α-quartz SiO2, Ge–Al complex (Ge(Si)–Al(Si)), charge 0, spin 1/2, about C1 symmetry, nucleus: O with 1 Si at 1.60 Å and 1 Al at 1.71 Å, 2.63 Å from the atom with the most spin by HSE06 (remark: HSE06, which gave the structure, may spread the hole too far; the sign means little, as η is near 1) => quadrupolar coupling constant χ of oxygen-17 3.12 MHz, electric field gradient asymmetry parameter 0.97
monoclinic HfO2, Mo-for-Hf substitution (Mo(Hf)), charge +1, spin 1/2, about C1 symmetry, nucleus: O with 1 Mo at 1.93 Å and 2 Hf at 2.13 to 2.21 Å, 1.93 Å from the atom with the most spin by r²SCAN on HSE06 geometries => quadrupolar coupling constant χ of oxygen-17 -2.93 MHz, N↑ − N↓ in the atom's Voronoi cell 0.030 electrons